First-principles data

An O atom (bonded to 4 In; 3.83 Å from the defect) at interstitial H (charge -1; as H on metal; nearest metals In at 1.8 Å, Zn at 2.3 Å, Zn at 2.7 Å, Zn at 2.9 Å and Zn at 3.0 Å) in amorphous indium-zinc oxide (1:1 In:Zn) was studied in r2SCAN meta-GGA (remark: not checked against measurements; a learned potential made the glass; usually not the lowest form at this charge; includes a lasting rearrangement of the glass; without the cell's charged background, about 0.2 eV higher per unit of positive charge; with the core hole its sign may differ), where its initial-state contribution to the O 1s binding energy shift from the average over O atoms in the defect-free film equals 0.01 eV and its initial-state ΔBE(O 1s) vs. the same atom without the defect equals 0.05 eV. An O atom (bonded to 1 In, 2 Ga and 1 Zn; 3.12 Å from the defect) at an O vacancy holding one H (charge -1; as H on metal; the missing O was bonded to 1 In, 1 Ga and 1 Zn; nearest metals Zn at 1.5 Å, Ga at 2.0 Å, In at 2.8 Å, In at 3.2 Å and Ga at 3.3 Å) in amorphous phase of InGaZnO$_4$ (270 K/ps quench) was studied in r2SCAN meta-GGA (remark: not checked against measurements; a learned potential made the glass; it may ionize in a larger cell; metals trap two of the electrons, and in HSE06 such forms are almost never as stable as charge +1; without the cell's charged background, about 0.2 eV higher per unit of positive charge; with the core hole its sign may differ), where its initial-state contribution to the O 1s binding energy shift from the average over O atoms in the defect-free film equals 0.47 eV and its initial-state ΔBE(O 1s) vs. the same atom without the defect equals 0.09 eV. An O atom (bonded to 2 In and 1 Ga; 2.77 Å from the defect) at interstitial H (charge -1; as a hydroxyl; nearest metals Zn at 2.3 Å, In at 2.5 Å, In at 2.8 Å, Zn at 2.8 Å and Ga at 3.1 Å) in amorphous In-Ga-Zn oxide (In:Ga:Zn = 1:1:2) was studied in r2SCAN meta-GGA (remark: not checked against measurements; a learned potential made the glass; it may ionize in a larger cell; metals trap two of the electrons, and in HSE06 such forms are almost never as stable as charge +1; includes a lasting rearrangement of the glass; without the cell's charged background, about 0.2 eV higher per unit of positive charge; with the core hole its sign may differ), where its initial-state contribution to the O 1s binding energy shift from the average over O atoms in the defect-free film equals -0.15 eV and its initial-state ΔBE(O 1s) vs. the same atom without the defect equals 0.12 eV. Within r2SCAN meta-GGA, an O atom (bonded to 3 Ga; 2.65 Å from the defect) at interstitial H (charge -1; as a hydroxyl; nearest metals Ga at 2.5 Å, Ga at 2.5 Å, Ga at 2.8 Å, Ga at 3.0 Å and Ga at 3.0 Å) in amorphous Ga2O3 (remark: not checked against measurements; a learned potential made the glass; metals trap two of the electrons, and in HSE06 such forms are almost never as stable as charge +1; includes a lasting rearrangement of the glass; without the cell's charged background, about 0.2 eV higher per unit of positive charge; with the core hole its sign may differ) is found to have an initial-state contribution to the O 1s binding energy shift from the average over O atoms in the defect-free film of -0.88 eV and an initial-state ΔBE(O 1s) vs. the same atom without the defect of -0.46 eV. An O atom (bonded to 3 In; 3.45 Å from the defect) at interstitial H (charge -1; as H on metal; nearest metals In at 1.7 Å, In at 2.0 Å, Ga at 2.6 Å, Ga at 2.7 Å and Ga at 3.5 Å) in amorphous InGaZnO_x (In/Ga/Zn molar ratio 3/2/1) was studied in r2SCAN meta-GGA (remark: not checked against measurements; a learned potential made the glass; usually not the lowest form at this charge; without the cell's charged background, about 0.2 eV higher per unit of positive charge; with the core hole its sign may differ), where its initial-state contribution to the O 1s binding energy shift from the average over O atoms in the defect-free film equals -0.36 eV and its initial-state ΔBE(O 1s) vs. the same atom without the defect equals 0.24 eV. Within r2SCAN meta-GGA, an O atom (bonded to 1 In and 2 Ga; 3.05 Å from the defect) at an O vacancy (charge 0; the missing O was bonded to 2 In and 1 Ga; nearest metals Ga at 1.6 Å, In at 2.2 Å, In at 2.6 Å, Ga at 3.0 Å and In at 3.6 Å) in amorphous indium-gallium oxide (3:1 In:Ga) (remark: not checked against measurements; a learned potential made the glass; with the core hole its sign may differ) is found to have an initial-state contribution to the O 1s binding energy shift from the average over O atoms in the defect-free film of 0.20 eV and an initial-state ΔBE(O 1s) vs. the same atom without the defect of -0.01 eV. Within r2SCAN meta-GGA, an O atom (bonded to 3 In and 1 Zn; 2.95 Å from the defect) at interstitial H (charge -1; as H on metal; nearest metals In at 1.8 Å, Zn at 2.3 Å, In at 2.8 Å, Zn at 3.0 Å and Zn at 3.1 Å) in amorphous In-Ga-Zn oxide (In:Ga:Zn = 4:2:3) (remark: not checked against measurements; a learned potential made the glass; usually not the lowest form at this charge; without the cell's charged background, about 0.2 eV higher per unit of positive charge; with the core hole its sign may differ) is found to have an initial-state contribution to the O 1s binding energy shift from the average over O atoms in the defect-free film of 0.00 eV and an initial-state ΔBE(O 1s) vs. the same atom without the defect of 0.06 eV. Within r2SCAN meta-GGA, an O atom (bonded to 4 In; 3.74 Å from the defect) at interstitial H (charge +1; as a hydroxyl; nearest metals In at 2.6 Å, In at 2.6 Å, In at 3.0 Å, In at 3.1 Å and In at 3.2 Å) in amorphous In-Ga-Zn oxide (In:Ga:Zn = 10:1:1) (remark: not checked against measurements; a learned potential made the glass; includes a lasting rearrangement of the glass; without the cell's charged background, about 0.2 eV higher per unit of positive charge; with the core hole its sign may differ) is found to have an initial-state contribution to the O 1s binding energy shift from the average over O atoms in the defect-free film of 0.66 eV and an initial-state ΔBE(O 1s) vs. the same atom without the defect of 0.41 eV. An O atom (bonded to 3 In and 1 Ga; 3.12 Å from the defect) at an O vacancy (charge 0; the missing O was bonded to 1 In and 2 Ga; nearest metals Ga at 1.4 Å, Ga at 1.6 Å, In at 2.6 Å, In at 3.8 Å and In at 3.9 Å) in amorphous indium-gallium oxide (1:1 In:Ga) was studied in r2SCAN meta-GGA (remark: not checked against measurements; a learned potential made the glass; with the core hole its sign may differ), where its initial-state contribution to the O 1s binding energy shift from the average over O atoms in the defect-free film equals -0.17 eV and its initial-state ΔBE(O 1s) vs. the same atom without the defect equals -0.14 eV. An O atom (bonded to 1 In and 2 Ga; 3.33 Å from the defect) at an O vacancy (charge +2; the missing O was bonded to 2 In and 1 Zn; nearest metals In at 2.5 Å, In at 2.5 Å, Zn at 2.6 Å, Ga at 2.7 Å and Ga at 3.4 Å) in amorphous InGaZnO_x (In/Ga/Zn molar ratio 2/1/1) was studied in r2SCAN meta-GGA (remark: not checked against measurements; a learned potential made the glass; without the cell's charged background, about 0.2 eV higher per unit of positive charge; with the core hole its sign may differ), where its initial-state contribution to the O 1s binding energy shift from the average over O atoms in the defect-free film equals -0.11 eV and its initial-state ΔBE(O 1s) vs. the same atom without the defect equals -0.16 eV. Within r2SCAN meta-GGA, an O atom (bonded to 1 In, 1 Ga and 1 Zn; to 2 In, 1 Ga and 1 Zn without the defect; 2.42 Å from the defect) at an O vacancy (charge 0; the missing O was bonded to 2 In and 1 Ga; nearest metals In at 1.5 Å, In at 1.6 Å, Ga at 2.9 Å, Ga at 3.1 Å and In at 3.4 Å) in amorphous InGaZnO_x (In/Ga/Zn molar ratio 3/1/2) (remark: not checked against measurements; a learned potential made the glass; it may ionize in a larger cell; includes a lasting rearrangement of the glass; with the core hole its sign may differ) is found to have an initial-state contribution to the O 1s binding energy shift from the average over O atoms in the defect-free film of -0.08 eV and an initial-state ΔBE(O 1s) vs. the same atom without the defect of -0.48 eV. An O atom (bonded to 1 In and 3 Zn; 3.07 Å from the defect) at an O vacancy holding one H (charge -1; as H on metal; the missing O was bonded to 2 Ga and 1 Zn; nearest metals Zn at 1.9 Å, Ga at 2.0 Å, Ga at 2.7 Å, Ga at 3.2 Å and In at 3.4 Å) in amorphous InGaZnO_x (In/Ga/Zn molar ratio 1/3/2) was studied in r2SCAN meta-GGA (remark: not checked against measurements; a learned potential made the glass; metals trap two of the electrons, and in HSE06 such forms are almost never as stable as charge +1; without the cell's charged background, about 0.2 eV higher per unit of positive charge; with the core hole its sign may differ), where its initial-state contribution to the O 1s binding energy shift from the average over O atoms in the defect-free film equals -0.11 eV and its initial-state ΔBE(O 1s) vs. the same atom without the defect equals -0.15 eV.